Computed values

Formula, Symmetry, Theory, Result
Na7In3Se8, No. 2, r²SCAN+rVV10, mean Bader basin volume (Na) 10.0 Å³; mean Bader basin volume (In) 20.6 Å³; mean Bader basin volume (Se) 41.6 Å³
Y(NO3)3, P21/c, r²SCAN+rVV10, mean Bader basin volume (Y) 11.9 Å³; mean Bader basin volume (N) 5.7 Å³; mean Bader basin volume (O) 14.3 Å³
Mn2N, No. 12, r2SCAN, mean Bader basin volume (Mn) 11.5 Å³; mean Bader basin volume (N) 10.1 Å³
Ca2RhBi2, No. 12, r²SCAN+rVV10, mean Bader basin volume (Ca) 15.3 Å³; mean Bader basin volume (Rh) 27.3 Å³; mean Bader basin volume (Bi) 37.5 Å³